First-principles data

GeSb4STe6 in P-3m1, Hf substituting for Sb (next to 6 Te), 1 in 12 / LDA (remark: doubtful: it includes the strain energy of another functional's geometry) / substitution energy -0.87 eV
Ta5Si3 in Fmmm, #69, Ta-site Cd (4-fold site), sublattice concentration 1/20 / r2SCAN / substitution energy 3.40 eV
YLuSc2InN5 in C2, #5 / HSE06 / ΔEf -1.54 eV per atom
Hg2ZnSTe2 in P3m1, #156 / PBEsol / G_Hill 16.25 GPa / VRH-averaged elastic modulus E 43.92 GPa / C11 74.28 GPa / C12 36.87 GPa / C13 33.46 GPa / C33 87.27 GPa
2H-BaNiO3, Ba-site Lu, sublattice concentration 1/6 / r2SCAN / substitution energy -0.53 eV
4Hb-TaS2, Ta-site Na (site 2 of 2), sublattice concentration 1/12 / optB88-vdW / density of states N(E) averaged over approximately EF ± 0.4 eV 0.491 states/eV per atom
YCu4Zn2 in I4/mmm, (101) surface, 7.8 Å film / HSE06 / work function Φ 4.46 eV
Sn2Ge4SeTe5 in Pm, #6, Ge-site Bi (next to 6 Te), sublattice concentration 1/8 / r2SCAN / theoretical energy gap between occupied and unoccupied states 0.000 eV